Compound	Space group	System	Method	Remark	ΔE_sub [eV]
TiV5	C2/m	Hf_Ti defect, 1 in 4	PET-OMAD-S (machine-learned potential)	-	0.45
MgAl2O4	Cmcm	H_O defect (next to 4 Al), 1 in 40	HSE06	-	7.75
CsNa2Bi	P-3m1	Se substituting for Bi, 1 in 8	r2SCAN+SOC	doubtful: it includes the strain energy of another functional's geometry	-1.38
RbK2Mn2F7	I4/mmm	Fe_Mn defect, 1 in 4	r²SCAN	not the ground state	1.61
SnGe5	Pmm2	P_Ge defect (site 4 of 7), 1 in 20	HSE06	doubtful: it includes the strain energy of another functional's geometry	0.66
Ti5CuSb3	P63/mcm	Pb_Sb defect, 1 in 12	PBEsol	-	1.21
AgNCO	P21/m	B_N defect, 1 in 12	r2SCAN+D3(BJ)	-	2.57
Mg4Ir2GeSi	P-6m2	Al_Ge defect, 1 in 4	r2SCAN+SOC	-	-0.20
Sc3AlN2	P63/mmc	B_N defect, 1 in 16	HSE06	-	4.63
Hf4AlP	P4/mcc	Y substituting for Hf, 1 in 16	r²SCAN	-	0.85
Zr3CuAl3Si2	P31m	Zn_Al defect, 1 in 9	optB88-vdW	doubtful: it includes the strain energy of another functional's geometry	0.43
ZnIn2Se4	-	Li_Zn defect in a sheet, 1 in 4	r2SCAN+D3(BJ)	doubtful: it includes the strain energy of another functional's geometry	0.44
TaMoAs4	Cm	Zr_Ta defect, 1 in 6	r²SCAN	-	-1.05
SnGe2Si3N8	Imm2	P_N defect (next to 2 Ge and 2 Si), 1 in 16	PBEsol	-	3.39
HfFeAl5	P4/mmm	Co_Fe defect, 1 in 4	r²SCAN	-	-0.81
BaIn2O4	P21/m	Si_In defect (site 1 of 2), 1 in 8	HSE06	doubtful: it includes the strain energy of another functional's geometry	-0.26
Sc4C2SbP	P-6m2	As_Sb defect, 1 in 4	r2SCAN+SOC	doubtful: it includes the strain energy of another functional's geometry	-0.07
Mg2Cu3Ge	P63/mmc	Ni substituting for Cu, 1 in 18	WC	doubtful: it includes the strain energy of another functional's geometry	-0.32
Ti2STe3	Pm	Sb_Te defect (site 2 of 3), 1 in 12	r2SCAN+D3(BJ)	-	1.21
Au3Ag2In3	P63/mcm	Ni_Ag defect, 1 in 8	PET-OMat-S (machine-learned potential)	-	0.62
NpB2C	R-3m	F_B defect, 1 in 12	PBEsol	-	1.26
Sc5SiS4	I4/m	Al_Si defect, 1 in 4	r2SCAN+rVV10	-	1.80
Na2AgPbCl6	R3	Mg_Na defect (site 1 of 2), 1 in 8	r²SCAN	-	-1.88
Ga6P5As	P31m	N_P defect (site 1 of 2), 1 in 15	r2SCAN+D3(BJ)	-	1.04